{"formula": "Ca2Mg3Pd", "sg": "R-3m, rhombohedral", "xc": "r²SCAN", "free-carrier plasma energy averaged over all directions [eV]": 5.041, "free-carrier plasma energy in the ab plane [eV]": 5.054, "ħω_p,c [eV]": 5.015, "ρ0λ averaged over transport directions [10⁻¹⁶ Ω m²]": 14.30, "in-plane ρλ product [10⁻¹⁶ Ω m²]": 13.93, "ρλ figure of merit for c-axis transport [10⁻¹⁶ Ω m²]": 15.10}
{"formula": "MgScY", "sg": "I4mm, tetragonal", "xc": "r²SCAN", "free-carrier plasma energy averaged over all directions [eV]": 2.430, "free-carrier plasma energy in the ab plane [eV]": 2.409, "ħω_p,c [eV]": 2.472, "ρ0λ averaged over transport directions [10⁻¹⁶ Ω m²]": 22.36, "in-plane ρλ product [10⁻¹⁶ Ω m²]": 23.46, "ρλ figure of merit for c-axis transport [10⁻¹⁶ Ω m²]": 20.43}
{"formula": "LaTiSi", "sg": "P4/nmm, tetragonal", "xc": "PBEsol", "free-carrier plasma energy averaged over all directions [eV]": 2.966, "free-carrier plasma energy in the ab plane [eV]": 3.055, "ħω_p,c [eV]": 2.779, "ρ0λ averaged over transport directions [10⁻¹⁶ Ω m²]": 13.32, "in-plane ρλ product [10⁻¹⁶ Ω m²]": 12.61, "ρλ figure of merit for c-axis transport [10⁻¹⁶ Ω m²]": 15.02}
{"formula": "BaSrPt", "sg": "I4mm, tetragonal", "xc": "PBEsol", "remark": "doubtful: two programs disagree under PBEsol", "free-carrier plasma energy averaged over all directions [eV]": 2.530, "free-carrier plasma energy in the ab plane [eV]": 2.532, "ρ0λ averaged over transport directions [10⁻¹⁶ Ω m²]": 29.84, "in-plane ρλ product [10⁻¹⁶ Ω m²]": 28.30}
{"formula": "BaCa", "sg": "Fd-3m, cubic", "xc": "PBEsol", "free-carrier plasma energy averaged over all directions [eV]": 2.147, "ρ0λ averaged over transport directions [10⁻¹⁶ Ω m²]": 31.00}
{"formula": "MgAgSn", "sg": "P6_3/mmc, hexagonal", "xc": "PBEsol", "free-carrier plasma energy averaged over all directions [eV]": 7.021, "free-carrier plasma energy in the ab plane [eV]": 6.386, "ħω_p,c [eV]": 8.145, "ρ0λ averaged over transport directions [10⁻¹⁶ Ω m²]": 10.40, "in-plane ρλ product [10⁻¹⁶ Ω m²]": 11.86, "ρλ figure of merit for c-axis transport [10⁻¹⁶ Ω m²]": 8.342}